Simulation summary

Within DFT-HSE06, Ru replacing Ga in gallium nitride (GaN) (charge 0, spin 1/2, about Cs symmetry, nucleus: Ga with 4 N at 1.94 to 1.95 Å, 3.17 Å from the atom with the most spin, mean of 2 alike) is found to have a nuclear quadrupole coupling constant (NQCC) of gallium-69 of -3.53 MHz, an EFG asymmetry parameter η of 0.57, a spin-up minus spin-down electron count in the atom's Voronoi cell of 0.000 electrons, a site-projected net spin of s character (PAW sphere) of -0.001 electrons and an atomic p spin population ρp (PAW sphere) of -0.001 electrons.
In on Ga's site next to Li on Ga's site in β-Ga2O3 (C2/m) (charge -1, spin 1/2, on the Ga site with 4 O at a mean 1.84 Å and the Ga site with 6 O at a mean 2.00 Å, about C1 symmetry, nucleus: Ga with 6 O at 1.92 to 2.07 Å, 1.98 Å from the atom with the most spin) was studied in DFT-HSE06 (remark: the sign means little, as η is near 1), where its nuclear quadrupole coupling constant (NQCC) of gallium-69 equals -5.11 MHz and its EFG asymmetry parameter η equals 0.96.